r2SCAN predicts that the (110) surface of Zr15GeO32 [I-42m] has a γ_surf of 1.55 J m⁻².
r2SCAN gives the (131) surface of Hf2NbC2 [C2/c] a γ_surf of 2.07 J m⁻².
r2SCAN gives Ni2Pt3(0001) surface [R-3m] a γ_surf of 1.12 J m⁻².
r2SCAN+rVV10 predicts that Ge2SiSe4Br4(0 3 2) surface [P2221] (remark: perhaps lowered by a distortion) has a γ_surf of 0.11 J m⁻².
r2SCAN+rVV10 gives BaCN2(11-26) surface [R-3m] a γ_surf of 0.33 J m⁻².
r2SCAN predicts that TaNi(1 0 1) surface [P4/nmm] (ISPIN = 1) has a γ_surf of 3.04 J m⁻².
r2SCAN gives the (101) surface of ScGe2 [Cmcm] a γ_surf of 1.10 J m⁻².
r2SCAN+U+rVV10 predicts that Mn2Ti2F15(1 0 2) surface [P21] has a γ_surf of 0.25 J m⁻².
r2SCAN gives LaWN3(1 0 0) surface [C2/c] a γ_surf of 1.18 J m⁻².
r2SCAN predicts that In8Ga16AsN23(1 3 -1) surface [Pm] has a γ_surf of 1.51 J m⁻².
r2SCAN predicts that CaCu5-type YCu5(0001) surface has a γ_surf of 1.57 J m⁻².
r2SCAN+rVV10 gives the (100) surface of LiGdHg16Be2Se20 [P-4] a γ_surf of 0.40 J m⁻².